Calculated properties

hydrogen interstitial in low-density a-InGaZnO4 with a density of 5.53 g cm⁻³, charge: -1, species: hydroxyl, metal neighbors of O: Zn 1.99 Å, Ga 2.07 Å, In 2.22 Å, H to next O: 2.29 Å | r2SCAN (remark: a learned potential made the glass; this method's wavenumbers just missed their lab check) | harmonic O-H stretching frequency: 3659 cm-1 | R_O-H: 0.970 Å | net Bader charge of H: 0.59 e
interstitial hydrogen in amorphous indium zinc oxide (In:Zn = 1:2), q = -1, hydroxyl site: O coordinated by Zn (2.01 Å), Zn (2.12 Å), Zn (2.18 Å), next O 1.76 Å away from H | r2SCAN (remark: a learned potential made the glass; this method's wavenumbers just missed their lab check) | harmonic O-H stretching frequency: 3345 cm-1 | R_O-H: 0.983 Å | net Bader charge of H: 0.59 e
H_i defect in amorphous In-Ga-Zn oxide, cation ratio In:Ga:Zn = 1:2:1, charge -1, hydroxyl O bonded to Ga at 1.90 Å and Zn at 2.13 and 2.18 Å, next O at 2.14 Å from H | r2SCAN (remark: a learned potential made the glass; this method's wavenumbers just missed their lab check) | harmonic O-H stretching frequency: 3519 cm-1 | R_O-H: 0.978 Å | net Bader charge of H: 0.61 e
interstitial hydrogen in amorphous gallium zinc oxide (Ga:Zn = 5:1), q = +1, O–H group with O–Ga = 1.92, 1.95 Å and H···O = 1.68 Å to the next O | r2SCAN (remark: a learned potential made the glass; this method's wavenumbers just missed their lab check) | harmonic O-H stretching frequency: 3168 cm-1 | R_O-H: 0.993 Å | net Bader charge of H: 0.63 e